{"formula": "Cs2Li14Pb3O14", "sg": "Immm", "xc": "r2SCAN", "heat of formation [eV per atom]": -1.8}
{"formula": "CuAlTeS", "sg": "I212121", "xc": "r2SCAN", "closest Al–S contact distance [Å]": 2.31, "closest Cu–S contact distance [Å]": 2.35, "closest Cu–Te contact distance [Å]": 2.57}
{"formula": "Bi2(SO4)3", "sg": "C2/c", "case": "electrons", "xc": "HSE06 + spin-orbit coupling", "remark": "The electrons are so heavy that they may hop rather than move in bands, which the calculation assumes", "Seebeck coefficient (1e+18 cm⁻³ doping, 900 K) [μV/K]": -798, "Seebeck coefficient (1e+19 cm⁻³ doping, 900 K) [μV/K]": -600, "Seebeck coefficient (1e+20 cm⁻³ doping, 900 K) [μV/K]": -402, "Seebeck coefficient (1e+21 cm⁻³ doping, 900 K) [μV/K]": -204}
{"formula": "ordered Sc0.125Al0.875N", "sg": "Cm", "xc": "r2SCAN", "remark": "signs depend on the cell's orientation", "piezoelectric stress constant (e11) [C/m2]": 1.70, "piezoelectric stress constant (e12) [C/m2]": -0.62, "piezoelectric stress constant (e13) [C/m2]": -0.61, "piezoelectric stress constant (e15) [C/m2]": 0.01, "piezoelectric stress constant (e24) [C/m2]": 0.09, "piezoelectric stress constant (e26) [C/m2]": -0.28}
{"formula": "beta-iron monoboride", "case": "at 600 K", "xc": "r2SCAN", "median free path ℓ of the phonons that carry heat [nm]": 25, "κ-weighted median phonon speed [km s⁻¹]": 3.8, "median phonon lifetime (heat-carrying modes) [ps]": 7.1}
{"formula": "beta-dialuminium titanium pentaoxide", "sg": "Cmcm", "xc": "r2SCAN", "0 K compliance matrix element S11 [1/TPa]": 4.14, "0 K compliance matrix element S22 [1/TPa]": 3.48, "0 K compliance matrix element S33 [1/TPa]": 4.53, "0 K compliance matrix element S12 [1/TPa]": -1.24, "0 K compliance matrix element S13 [1/TPa]": -1.93, "0 K compliance matrix element S23 [1/TPa]": -0.31}
{"formula": "Pt3In2", "sg": "P63/mmc", "xc": "r2SCAN", "pressure coefficient of the highest-frequency mode [cm-1/GPa]": 3.0, "Grüneisen parameter of the highest-frequency mode": 1.95, "minimum mode Grüneisen parameter for frequencies at or above 50 cm-1": 0.5, "bulk modulus B [GPa]": 141}
{"formula": "AgBSe2", "sg": "C2/c", "case": "electrons", "xc": "HSE06 + spin-orbit coupling", "Seebeck coefficient (1e+18 cm⁻³ doping, 600 K) [μV/K]": -650, "Seebeck coefficient (1e+19 cm⁻³ doping, 600 K) [μV/K]": -453, "Seebeck coefficient (1e+20 cm⁻³ doping, 600 K) [μV/K]": -262, "Seebeck coefficient (1e+21 cm⁻³ doping, 600 K) [μV/K]": -106}